| compound | space group | case | measured | functional | result |
|---|---|---|---|---|---|
| LaAgSb2 | #129 | - | - | LAK | mean atomic volume 28.6 A^3/atom |
| A15 V3Sn | - | - | formation enthalpy -0.173 eV/atom (cubic, 298 K) | revPBE | ΔEf -0.05 eV per atom |
| δ-CsPbI3 | Pnma | on the r2SCAN+rVV10 structure | - | G0W0 from r²SCAN, plus r²SCAN's shift by spin-orbit coupling | calculated lowest direct bandgap 3.33 eV |
| blue gold (AuIn2) | - | - | formation enthalpy -18 kcal/mol (298.15 K) | revPBE+D3 | ΔEf -0.16 eV per atom |